Calculated properties

ωB97M(2) with measured sublimation enthalpies run on reaction Rh(C2H4)2Cp(g) + 1/2 CH3OH(g) → Rh(s) + CpH(g) + 2 C2H4(g) + 1/2 HCHO(g) (remark: the same calculation in ωB97M-V missed its lab check) finished: reaction enthalpy at 298 K = 0.95 eV
transition-state theory on rev-vdW-DF2//r²SCAN+rVV10 run on amorphous SiO2 with 4.1 F per nm², etch step (*O)2SiF2 + Cl2(g) → (*O)SiClF2 + *OCl (Cl2 breaking the Si-O back bond; once the site has reacted with 1 HF), at a site where one Si atom starts bonded to F at 1.56, F at 1.57, O at 1.60, O at 1.60 Å, 1.45 nm² cell (remark: r2SCAN+rVV10 missed its lab check on barriers; a lower path may exist; one patch of a glass that a learned potential made; one site of one small amorphous model; the surface is metastable, as it has a lower form) finished: log10 of the rate of crossing the barrier in s⁻¹ (from the gas at 1 Torr, per free site, 25 °C) = -45.9, log10 of the rate of crossing the barrier in s⁻¹ (from the gas at 1 Torr, per free site, 250 °C) = -25.7, log10 of the rate of crossing the barrier in s⁻¹ (from the gas at 1 Torr, per free site, 600 °C) = -14.8, log10 of the rate constant of crossing the barrier in s⁻¹ (from the adsorbed state, 25 °C) = -39.5, log10 of the rate constant of crossing the barrier in s⁻¹ (from the adsorbed state, 250 °C) = -17.8
PBEsol run on Y-doped layered hexagonal AlN (33.3% of cation sites, layers held flat), epitaxial constraint: wurtzite-phase (0001), biaxial strain +3%, single quasirandom configuration, Al32Y16N48 (remark: not checked against measurements) finished: energy relative to the wurtzite film = 155.8 meV per formula unit
PBEsol run on Si0.5Ge0.5(100) decorated with OH on each dimer's Si atom and H on its Ge atom, zigzag along the row, band of the bend of OH bonded to Si (mixed with the Si-O stretch of OH bonded to Si; motion of the slab's own bonds; one mode per cell) at the reacting site before the step O-H* + Hf(NMe2)4 → O-Hf(NMe2)3* + HNMe2, in-plane cell area of 1.2 nm² (remark: one random arrangement of the alloy) finished: harmonic wavenumber = 857 cm-1
r²SCAN+rVV10 run on lone Ir adatom on biaxially stretched graphene (1.5% tensile strain) (remark: this method missed its lab check on metal adatoms) finished: adsorption energy from the free atom (negative if bound) = -1.298 eV
r2SCAN run on gallium zinc oxide (amorphous, 5 Ga per 1 Zn), Ga atom (bonded to 5 O; 2.39 Å from the defect) at interstitial H (charge +1; as a hydroxyl; nearest metals Ga at 2.3 Å, Ga at 2.4 Å, Ga at 2.6 Å, Zn at 2.6 Å and Ga at 3.1 Å) (remark: such values missed their lab check; a learned potential made the glass) finished: quadrupole coupling C_Q of ⁷¹Ga = 7.3 MHz, field-gradient asymmetry η = 0.55
HSE06 run on Al7BN8 (space group Cm, no. 8), carbon substitutional on aluminum (C_Al), ordered alloy, Wyckoff position 4b, coordinated by 4 N at an average distance of 1.90 Å finished: distance from the C atom to its nearest neighbour, N (charge -3) = 1.29 Å, displacement of the C atom from the lattice site (charge -3) = 1.93 Å
r²SCAN with semicore states run on amorphous In-Ga oxide (In:Ga = 3:1), In atom (bonded to 5 O at 2.12 to 2.22 Å) (the lower in coupling of 2 such), defect-free, quenched sample 8 (remark: such values missed their lab check, which had only other elements; a learned potential made the glass) finished: quadrupole coupling C_Q of ¹¹⁵In = -149 MHz